Simulation summary

formula; space group; theory; interband ε2 (0.5 eV); interband ε2 (0.75 eV); interband ε2 (1 eV); interband ε2 (1.25 eV); interband ε2 (1.5 eV); interband ε2 (2 eV)
FeCoP; P-62m; r2SCAN meta-GGA; 18; 36; 32; 41; 26; 25
Pd4Se; Fdd2, orthorhombic; r2SCAN meta-GGA; 87; 68; 47; 36; 30; 19
Bi2Pd3; Ibam, orthorhombic; r2SCAN meta-GGA; 86; 75; 48; 33; 26; 19
Fe2CuAl; F-43m; r2SCAN meta-GGA; 12; 19; 16; 10; 9.7; 16